Task: estimate the GGA-PBEsol result for MgZnSi2Sb2P2 in C2.
Answer: hole effective mass mh* harmonically averaged over directions 0.196 m_e, polycrystalline shear modulus in the Voigt-Reuss-Hill approximation 30.60 GPa, modulus of elasticity (Hill average) 78.88 GPa, highest Γ-point phonon frequency of the simulation cell 435.1 cm⁻¹, ΔH_mix relative to MgZnSi2P4 (I-4) and MgZnSi2Sb4 (I-4) 52.16 meV atom⁻¹ and polycrystalline Poisson's ratio ν (Hill average) 0.289

Q: What does HSE give for PbSiC in Imm2?
A: The E_form is 1.0 eV/atom.

Q: What does HSE give for Sc4N3 in Pm-3m?
A: The polycrystalline Poisson's ratio ν (Hill average) is 0.197, the polycrystalline P-wave velocity is 9.398 km s⁻¹, the transverse acoustic velocity vT in polycrystalline form is 5.777 km s⁻¹ and the θD from elastic constants is 808.3 K.

Task: estimate the DFT-LDA result for In2Al2GaN4As in Imm2.
Answer: E_form -0.7 eV/atom

Task: estimate the HSE result for Ti3C2Sn MAX phase in P63/mmc.
Answer: electronic DOS in a window of about ±0.4 eV centered on the Fermi energy 0.251 states/eV per atom

Task: estimate the GGA-PBEsol result for CoAl in Pmmn.
Answer: magnetic moment 0.0 μ_B/atom

Task: estimate the DFT-LDA result for SnHg2ZnTe4 in R3m.
Answer: E_form -0.1 eV/atom

Q: What does GGA-PBEsol give for KCo2As2 in I4/mmm (remark: without LO-TO splitting)?
A: The highest-frequency Γ mode without LO–TO splitting is 326 cm⁻¹.